Calculated properties

At the GGA-PBEsol level, ScGeNO₂ in Imma shows a calculated Eg (direct) of 1.160 eV.

According to HSE06+D3(BJ), C3F6 in P-1 has a calculated Eg (direct) of 6.814 eV.

According to DD-PBE0, C₅H₄O₃ in P2₁/c (external pressure of 2 GPa) has a calculated Eg (direct) of 6.139 eV.

At the HSE06@PBE level, AlB2N3 in Cm (at 4.5 GPa) shows a calculated Eg (direct) of 4.375 eV.

At the HSE06+D3 level, Mo₂W₂S₇Te in P3m1 (-0.8% strain applied along the [11-20] axis) shows a calculated Eg (direct) of 1.643 eV, a directional harmonic mean hole mass ⟨1/mh*⟩⁻¹ of 1.315 m₀, an E_strain of 0.507 meV atom⁻¹ and a stress along the uniaxial loading direction (positive for tension) of -1.885 GPa.

At the evGW0@r²SCAN level, B2SbAs in Cm (+3% uniaxial strain along [100], other dimensions held) shows a calculated Eg (direct) of 1.169 eV.

At the HSE06 level, B₆P₅As in Cm (under +2.25% shear between [001] and [010]) shows a calculated Eg (direct) of 2.116 eV.

As measured, unstrained Mg2SiO4 (forsterite, Pnma) has a band gap of 8.7 eV (300 K, normal-incidence specular reflectance). According to HSE06, modified spinel dimagnesium silicate (ε_biax = +3.6% in the (001) plane) has a calculated Eg (direct) of 6.251 eV.

At the HSE06 level, CaAg₂SnSe₄ in I-42m shows a calculated Eg (direct) of 1.569 eV.

At the HSE06 level, CaPbTe₂ in P4/mmm shows a calculated Eg (direct) of 1.469 eV and a median optical transition energy of 2.825 eV.

According to HSE06, Cs₃Ag₂I in P4/mmm has a calculated Eg (direct) of 1.294 eV.

According to AM05, Ca₂SiSe₄ in Cmmm (remark: doubtful: the gap is so narrow that the bands may be crossed or inverted) has a calculated Eg (direct) of 0.112 eV.